Calculated properties

crystal & symmetry & case & theory & p-type DOS effective mass m_d* at the G₀W₀ level [m_e] \\
\hline
Hf7TiO16 & P1 & - & G0W0 from r2SCAN, with spin-orbit coupling where it matters, at 300 K & 3.05 \\
CdZnSbAs & P212121 & start: r²SCAN, carriers: holes & G0W0 from r2SCAN, with spin-orbit coupling where it matters, at 300 K & 0.25 \\
Sn3W4S11 & P3 & start: r²SCAN, carriers: holes & G0W0 from r2SCAN, with spin-orbit coupling where it matters, at 300 K & 0.97 \\
Ga2GeTe & Pmc21 & start: r²SCAN, carriers: holes & G0W0 from r2SCAN, with spin-orbit coupling where it matters, at 300 K & 0.33 \\
Ge2O3 & R-3c, No. 167 & - & G0W0 from r2SCAN, with spin-orbit coupling where it matters, at 300 K & 0.55 \\
CuAu-ordered Ga2SbAs & P-4m2, No. 115 & - & G0W0 from r2SCAN, with spin-orbit coupling where it matters, at 300 K & 0.23 \\
Zr3GeO8 & I-42m, No. 121 & - & G0W0 from r2SCAN, with spin-orbit coupling where it matters, at 300 K & 3.64 \\
TaRuP & F-43m & - & G0W0 from r2SCAN, with spin-orbit coupling where it matters, at 300 K & 1.89 \\
ZnInSbTe & R3m, No. 160 & start: r²SCAN, carriers: holes & G0W0 from r2SCAN, with spin-orbit coupling where it matters, at 300 K & 0.23 \\
spinel CdAl2S4 & - & - & G0W0 from r2SCAN, with spin-orbit coupling where it matters, at 300 K & 5.11 \\
Cd2Ge2AsP3 & P2221, No. 17 & - & G0W0 from r2SCAN, with spin-orbit coupling where it matters, at 300 K & 0.30 \\
chalcopyrite CdGeP2 & I-42d & - & G0W0 from r2SCAN, with spin-orbit coupling where it matters, at 300 K & 0.33 \\
Ca3MgGe2Te2O14 & C2/m, No. 12 & start: r²SCAN, carriers: holes & G0W0 from r2SCAN, with spin-orbit coupling where it matters, at 300 K & 2.80 \\
BiMgCdAlTe2 & R3m & - & G0W0 from r2SCAN, with spin-orbit coupling where it matters, at 300 K & 0.47 \\
Sc2SnS4 & Fd-3m & start: r²SCAN, carriers: holes & G0W0 from r2SCAN, with spin-orbit coupling where it matters, at 300 K & 4.92 \\
Ra2HfO4 & Pnma & - & G0W0 from r2SCAN, with spin-orbit coupling where it matters, at 300 K & 9.98 \\
Ca2SnTeO7 & Imma, No. 74 & start: r²SCAN, carriers: holes & G0W0 from r2SCAN, with spin-orbit coupling where it matters, at 300 K & 3.73 \\
ScGeSe3 & P-31m, No. 162 & start: r²SCAN, carriers: holes & G0W0 from r2SCAN, with spin-orbit coupling where it matters, at 300 K & 3.92 \\
ZrSnGe2Se6 & P312 & start: r²SCAN, carriers: holes & G0W0 from r2SCAN, with spin-orbit coupling where it matters, at 300 K & 1.96 \\
SiC & P63, No. 173 & start: r²SCAN, carriers: holes & G0W0 from r2SCAN, with spin-orbit coupling where it matters, at 300 K & 0.83 \\
WSBr & F-43m, No. 216 & - & G0W0 from r2SCAN, with spin-orbit coupling where it matters, at 300 K & 16.99 \\
Sr3PbSeS3 & Pm-3m & - & G0W0 from r2SCAN, with spin-orbit coupling where it matters, at 300 K & 0.18 \\
Pb2Al2O5 & Pbcn & start: r²SCAN, carriers: holes & G0W0 from r2SCAN, with spin-orbit coupling where it matters, at 300 K & 4.47 \\
polar orthorhombic ZrO2 & - & - & G0W0 from r2SCAN, with spin-orbit coupling where it matters, at 300 K & 2.36 \\
W7Te12S14 & P3, No. 143 & start: r²SCAN, carriers: holes & G0W0 from r2SCAN, with spin-orbit coupling where it matters, at 300 K & 4.02 \\
GeB4O7 & Pmn21 & start: r²SCAN, carriers: holes & G0W0 from r2SCAN, with spin-orbit coupling where it matters, at 300 K & 2.31 \\
In8As7P & F-43m & - & G0W0 from r2SCAN, with spin-orbit coupling where it matters, at 300 K & 0.62 \\
MgGa2N2 & R-3m, No. 166 & start: r²SCAN, carriers: holes & G0W0 from r2SCAN, with spin-orbit coupling where it matters, at 300 K & 1.96 \\